Calculated properties

## hexagonal La2O3 (space group P-3m1), Al on La's site, charge +1, spin 1/2, about Cs symmetry, nucleus: La with 7 O at 2.35 to 2.77 Å, 4.98 Å from the atom with the most spin, mean of 2 alike
DD-PBE0 on HSE06 geometries results
remark: the isotropic part lacks core polarization
isotropic ¹³⁹La hyperfine coupling a: 1.93 MHz
axial ¹³⁹La hyperfine coupling b (A∥ = a + 2b): 0.64 MHz